DFT results

Task: estimate the r²SCAN, initial state alone result for MgIn₂Se₄ (magnesium indium selenide) in R3̄m (element: Se).
Answer: site-averaged Se 3d5/2 BE (initial-state approximation) 52.63 eV and initial-state ΔEB of Se 3d5/2 (max − min over sites) 1.14 eV